{"formula": "amorphous phase of In-Ga-Zn-O with 1:2:1 cation stoichiometry", "case": "O atom (neighbours Ga at 1.80 Å (which has 4 O), Ga at 1.97 Å (5 O), Zn at 2.03 Å (4 O), Zn at 2.49 Å (5 O); 2.17 Å from the defect) at an O vacancy (charge +2; the missing O was bonded to 2 Ga and 2 Zn; nearest metals Ga at 2.1 Å, Zn at 2.2 Å, Zn at 2.5 Å, Ga at 2.6 Å and Ga at 3.4 Å), 1 eV broadening, energy scale calibrated to ZnO's measured peak", "xc": "r2SCAN with a full core hole", "remark": "such values missed their lab check; a learned potential made the glass", "onset of the O K-edge absorption (where the cross-section reaches 0.25 Mb) [eV]": 532.01, "centroid of the O K-edge absorption (over 528 to 548 eV) [eV]": 538.69, "peak energy of the O K-edge absorption (1st of 3 peaks) [eV]": 534.9, "peak energy of the O K-edge absorption (2nd of 3 peaks) [eV]": 539.1, "peak energy of the O K-edge absorption (3rd of 3 peaks) [eV]": 544.0}
{"formula": "trigonal Al3Pd2", "sg": "P-3m1", "case": "self-supporting film (orientation (11-20), thickness 0.63 nm), 3 atomic layers", "xc": "PBEsol on rescaled r2SCAN geometries", "density of states at the Fermi level [states/(eV atom)]": 0.428}
{"formula": "2×1-reconstructed clean Ge(001)", "case": "reaction GeH3SiH3(g) → GeH2SiH3* + H* (dissociative adsorption) at neighbouring atoms of two dimers in one row (bare Ge and bare Ge), 2.56 nm² cell", "xc": "r2SCAN+rVV10", "Ge-Ge distance at the transition state (a bond that the reaction forms) [Å]": 2.90, "H-Ge distance at the transition state (a bond that the reaction forms) [Å]": 1.77, "Ge-H distance at the transition state (a bond that the reaction breaks) [Å]": 1.82, "lower bound on the transition state's imaginary frequency [cm-1]": 259}
{"formula": "clean Si(100) p(2×2) with buckled dimers", "case": "reaction SiH2Cl2 → SiH2Cl* + Cl* (dissociative adsorption), 1.18 nm² cell", "xc": "r2SCAN+rVV10", "remark": "this method missed its lab check on barriers; a barrierless path may exist", "activation barrier (from the adsorbed state) [eV]": 0.07, "transition-state energy (relative to the separated reactants) [eV]": -0.40, "reverse barrier [eV]": 1.95, "overall barrier (largest rise from any state to a later one) [eV]": 0.07}
{"formula": "the reaction HCO* → CH* + O* on Sc/Si-terminated ScSi(010) (axes c < a < b)", "xc": "harmonic transition-state theory on rev-vdW-DF2", "remark": "this method missed its lab check on barriers", "log10 of the forward rate constant in s⁻¹ (200 °C)": 5.9, "log10 of the forward rate constant in s⁻¹ (300 °C)": 7.2, "log10 of the forward rate constant in s⁻¹ (400 °C)": 8.1, "log10 of the backward rate constant in s⁻¹ (300 °C, per site at unit coverages)": -1.2}
{"formula": "cubic Al3InP4", "sg": "P-43m", "case": "Al-site Rh (RhAl), an ordered alloy", "xc": "DD-RSH-CAM", "lowest stable charge [e]": -2}
{"formula": "a-Ga-Zn-O (cation ratio Ga:Zn = 5:1)", "case": "O atom (bonded to 2 Ga and 1 Zn; 2.66 Å from the defect) at an O vacancy (charge +2; the missing O was bonded to 3 Ga; nearest metals Ga at 2.2 Å, Ga at 2.5 Å, Ga at 2.6 Å, Ga at 3.1 Å and Zn at 3.1 Å)", "xc": "HSE06 on r2SCAN geometries", "remark": "such values missed their lab check; a learned potential made the glass", "quadrupole coupling C_Q of ¹⁷O [MHz]": 5.49}
{"formula": "α-cristobalite SiO2(101) with 4.9 single silanols per nm²", "case": "etch step (*O)3SiF + HF(g) → (*O)2SiF2 + *OH (HF breaking the Si-O back bond; biaxially strained by +2%), 1.70 nm² cell", "xc": "HSE06-D3(BJ)//r2SCAN+rVV10 with a ωB97M-V cluster correction", "remark": "r2SCAN+rVV10 missed its lab check on barriers; a higher saddle may lie on the way", "activation barrier (from the adsorbed state) [eV]": 1.64, "transition-state energy (relative to the separated reactants) [eV]": 0.93, "reverse barrier [eV]": 1.00}
{"formula": "initially bare W(110), then modified (added F: 21.2 per nm²)", "case": "recoil ejection of F from the surface, kick along the outward normal to the F atom, which has 1 F-W bond to the surface and is outermost, 0.85 nm² cell at 0 K", "xc": "PBEsol on r2SCAN geometries", "remark": "the same calculation in r2SCAN missed its lab check on differences between elements' cohesive energies", "frozen-atom removal energy (to take neutral F far away with every atom frozen) [eV]": 6.87}
{"formula": "the reaction Ti(N(CH3)2)3(Cp)* → Ti(CH3NCH2)(N(CH3)2)2(Cp)* + H* on Si-terminated C54-TiSi2(111) precovered with 8.8 Cl per nm²", "case": "1.82 nm² cell", "xc": "optB88-vdW//rev-vdW-DF2", "remark": "the same calculation in rev-vdW-DF2 missed its lab check on clean surfaces' barriers; the surface itself rearranges; counts from the reactant's rearranged layer; may include a further rebuilding of the surface; only an estimate, as no saddle converged; it binds differently on the clean surface", "energy of the transition state less that on the clean surface, both relative to the gas [eV]": -0.42}
{"formula": "orthorhombic-phase (100) Hf0.5Zr0.5O2 on top of a-SiO2", "case": "O atom (bonded to 1 H at 0.96 Å and 1 Si at 1.65 Å with an angle of 115°; bonded to the added H; 1.3 Å into the amorphous SiO2 from the interface) at interstitial H (charge +1; 2.1 Å into the amorphous SiO2 from the interface) in a stack", "xc": "HSE06", "remark": "one small model of the interface; the alloy is an ordered stand-in", "intrinsic-atomic-orbital (IAO) charge of O (ground state) [e]": -0.85}
{"formula": "rocksalt-structured AlN with 25% of its cation sites taken by Ca and 25% by Sn", "case": "stress-free, one quasi-random Al24Ca12Sn12N48 cell", "xc": "r2SCAN", "remark": "the same calculation in r2SCAN+rVV10 missed its lab check", "energy relative to the wurtzite phase [meV per formula unit]": 244.7}